First-principles data

Within PBEsol+D3, AlSiO3 (P-31m) is found to have a reciprocal of the direction-averaged inverse hole effective mass of 0.836 m_0.